Calculated properties

[PET-OMat-S (machine-learned potential)] SrLaPd4Ge4 [Pmmn, no. 59], superlattice period 2 + 2: K_0 = 85 GPa
[PET-MAD-S 1.6 (machine-learned potential)] MoWB8 [Pmmn], 2 + 2 superlattice: K_0 = 293 GPa
[DFT (LDA)] Pb4GeCSn2 [P-4m2, no. 115], superlattice period 1 + 1: K_0 = 50 GPa
[MACE-MPA-0+D3(BJ) (machine-learned potential)] BaSrZrSnO6 [P4mm, no. 99], superlattice period 1 + 1: K_0 = 146 GPa
[DFT-PBE] ordered Hg0.5Zn0.5Se0.5S0.5 [R3m, no. 160], superlattice period 1 + 1: K_0 = 51 GPa
[MACE-MPA-0 (machine-learned potential)] Ba2TaSnO6 [R-3m, no. 166], superlattice period 2 + 2: K_0 = 82 GPa
[DFT (LDA)] 1T-HfSe2: K_0 = 36 GPa
[MACE-MPA-0+D3(BJ) (machine-learned potential)] NaLiTe [P4/nmm, no. 129]: K_0 = 26 GPa
[DFT-PBEsol] Mg3AsP [P3m1], 1 + 1 superlattice: K_0 = 60 GPa
[PET-OMat-S (machine-learned potential)] BaNiPdAs2 [P2/m, no. 10], superlattice period 2 + 2: K_0 = 50 GPa
[SevenNet-0 (machine-learned potential)] ordered InAs0.25P0.25Sb0.5 [Pc, no. 7], superlattice period 2 + 2: K_0 = 38 GPa
[DFT-PBE] HfScN2 [P4/mmm], 3 + 3 superlattice: K_0 = 231 GPa
[MACE-MPA-0 (machine-learned potential)] MgCu2Sn [P63/mmc, no. 194]: K_0 = 71 GPa
[PET-MAD-S 1.6+D3(BJ) (machine-learned potential)] ordered Hg0.5Zn0.5S [P3m1, no. 156]: K_0 = 65 GPa
[PET-OMat-S (machine-learned potential)] ZrHfTiPdSi4 [Pm, no. 6], superlattice period 1 + 1: K_0 = 134 GPa
[MACE-MPA-0 (machine-learned potential)] SrPd2AsP [I4mm, no. 107]: K_0 = 82 GPa
[MACE-MPA-0 (machine-learned potential)] MgCdGe2As4 [I-4], 1 + 1 superlattice: K_0 = 55 GPa
[PET-OMat-S (machine-learned potential)] Mn2CoNiSi2 [P-6m2, no. 187], superlattice period 1 + 1: K_0 = 184 GPa
[MACE-MPA-0 (machine-learned potential)] NiVPt [P4/mmm, no. 123], superlattice period 2 + 2: K_0 = 148 GPa
[PET-OMat-S (machine-learned potential)] Pd2PbGe [Pmn21, no. 31]: K_0 = 93 GPa
[PET-OMat-S (machine-learned potential)] Fe2CoAu [Pmmm, no. 47]: K_0 = 119 GPa
[DFT-r2SCAN] rock-salt HfN [Fm-3m]: K_0 = 284 GPa [experiment: bulk modulus = 306 GPa (rock salt, from single-crystal elastic constants)]
[SevenNet-0 (machine-learned potential)] PdCo2Pt [C2/m, no. 12]: K_0 = 184 GPa
[PET-OMat-S (machine-learned potential)] ordered Hf0.5Zr0.5NbN2 [Pmm2, no. 25], superlattice period 1 + 1: K_0 = 280 GPa
[PET-OMat-S (machine-learned potential)] ordered Hf0.25Ti0.25Zr0.5N [P2/m, no. 10], superlattice period 2 + 2: K_0 = 241 GPa
[GFN1-xTB (tight binding)] wurtzite GaAs [P63mc]: K_0 = 54 GPa [experiment: GaAs (cubic, F-43m): bulk modulus = 75 GPa]
[MACE-MPA-0 (machine-learned potential)] ordered Mg0.5Zn0.5Sn0.5Si0.5O3 [R3, no. 146], superlattice period 1 + 1: K_0 = 195 GPa
[PET-MAD-S 1.6 (machine-learned potential)] ZnTiCSe [Pmm2, no. 25]: K_0 = 94 GPa
[PET-MAD-S 1.6 (machine-learned potential)] ordered Ti2Al0.5In0.5N [P-3m1, no. 164], superlattice period 2 + 2: K_0 = 138 GPa
[PET-OMAD-S (machine-learned potential)] TaNbCS [Imm2, no. 44]: K_0 = 236 GPa
[MACE-MPA-0 (machine-learned potential)] Ba2SnGeO6 [P4/mmm], 1 + 1 superlattice: K_0 = 136 GPa
[PET-OMAD-S (machine-learned potential)] KGeSb [P63mc, no. 186]: K_0 = 27 GPa